Simulation summary

polar orthorhombic (Pca21) HfO₂ with Sr on 6.25% of the cation sites and Ta on 12.5% of the cation sites, at zero stress, one Hf₂₆Ta₄Sr₂O₆₄ SQS realization, spatially uniform switching, roles of polar and spacer layers exchanged by DFT-PBEsol (remark: the same calculation in r2SCAN+rVV10 missed its lab check; real films switch at far lower fields) → intrinsic coercive field from max. dE/dP along the path, forward switching 9.4 MV/cm, intrinsic switching field from the maximum slope of the energy path, backward 9.5 MV/cm
Pca2₁ HfO₂ with 6.25% Sn on the cation sites, (001) film, 0% biaxial strain, Hf₃₀Sn₂O₆₄ SQS cell, homogeneous polarization switching via the tetragonal phase by DFT-PBEsol (remark: the same calculation in r2SCAN+rVV10 missed its lab check; real films switch at far lower fields) → intrinsic coercive field from max. dE/dP along the path, forward switching 19.3 MV/cm, intrinsic switching field from the maximum slope of the energy path, backward 18.5 MV/cm
polar orthorhombic (Pca21) ZrO2, (011) film at +1% biaxial strain, uniform polarization reversal with the polar and spacer layers swapping roles by DFT-PBEsol (remark: the same calculation in r2SCAN+rVV10 missed its lab check; real films switch at far lower fields) → intrinsic coercive field from max. dE/dP along the path, forward switching 10.6 MV/cm, intrinsic switching field from the maximum slope of the energy path, backward 10.5 MV/cm
ZrO₂ in the polar orthorhombic phase (space group Pca2_1, No. 29) with uncompensated V_O on 1.56% of O sites, (001) film at +2% biaxial strain (Zr₃₂O₆₃ cell), homogeneous reversal with exchange of polar and spacer layer roles by DFT-r2SCAN (remark: the same calculation in r2SCAN+rVV10 missed its lab check; real films switch at far lower fields) → intrinsic coercive field from max. dE/dP along the path, forward switching 26.5 MV/cm, intrinsic switching field from the maximum slope of the energy path, backward 21.1 MV/cm
polar orthorhombic (Pca21) HfO2 with Ca on 6.25% of the cation sites and compensating vacancies on 3.12% of the O sites, (001) film at +2% biaxial strain, one quasi-random Hf30Ca2O62 cell, uniform polarization reversal with the polar and spacer layers swapping roles by DFT (LDA) (remark: the same calculation in r2SCAN+rVV10 missed its lab check; real films switch at far lower fields) → intrinsic coercive field from max. dE/dP along the path, forward switching 16.4 MV/cm, intrinsic switching field from the maximum slope of the energy path, backward 16.6 MV/cm
La,Ce-codoped polar orthorhombic (Pca2_1) Hf₀.₅Zr₀.₅O₂ with La on 6.25% and Ce on 3.12% of the cation sites and compensating vacancies on 1.56% of the O sites, stress-free, single Zr₁₅Hf₁₄La₂CeO₆₃ special quasirandom structure, collective polarization reversal through the Pbcm intermediate with oxygen crossing the cation planes by DFT (LDA) (remark: the same calculation in r2SCAN+rVV10 missed its lab check; real films switch at far lower fields) → intrinsic coercive field from max. dE/dP along the path, forward switching 16.5 MV/cm, intrinsic switching field from the maximum slope of the energy path, backward 16.4 MV/cm
polar orthorhombic (Pca21) HfO2 with Sc on 6.25% of the cation sites and compensating vacancies on 1.56% of the O sites, (111) film at -1% biaxial strain, one quasi-random Hf30Sc2O63 cell, uniform polarization reversal with the polar and spacer layers swapping roles by DFT (LDA) (remark: the same calculation in r2SCAN+rVV10 missed its lab check; real films switch at far lower fields) → intrinsic coercive field from max. dE/dP along the path, forward switching 15.1 MV/cm, intrinsic switching field from the maximum slope of the energy path, backward 13.3 MV/cm
barium-doped Hf₀.₇₅Zr₀.₂₅O₂ in the polar Pca2_1 phase, Ba on 3.12% of cation sites with compensating V_O on 1.56% of O sites, zero stress, single Hf₂₃Zr₈BaO₆₃ SQS, homogeneous polarization switching via the tetragonal phase by r²SCAN+rVV10 (remark: this method missed its lab check; real films switch at far lower fields) → intrinsic coercive field from max. dE/dP along the path, forward switching 14.1 MV/cm, intrinsic switching field from the maximum slope of the energy path, backward 7.9 MV/cm